DFT results

## lanthanum silicide LaSi3 (No. 221)
HSE06 results
ΔE_f: -0.11 eV per atom

## cobalt indium titanium oxide CoIn2TiO6 (No. 146)
CHGNet 0.3.0 (machine-learned potential) results
elastic stiffness c44: 36.04 GPa
VRH Poisson's ratio: 0.326
longitudinal sound velocity v_l (polycrystalline): 4.872 km s⁻¹
S-wave velocity of the polycrystalline material: 2.478 km s⁻¹
Debye temperature from elastic constants: 362.2 K

## VNbLaSi2C (No. 123), at 10 GPa
PBEsol results
cell length a: 4.098 angstrom
unit cell dimension c: 21.91 angstrom
density: 6.335 g/cm³
average nearest-neighbour interatomic distance: 2.258 angstrom
shortest C–X distance (X in the first shell): 2.049 angstrom
distance from carbon to the furthest atom in its first coordination sphere: 2.059 angstrom

## Hf3Zr3GeSi2 (No. 189)
HSE06 results
calculated band-gap energy: 0.00 eV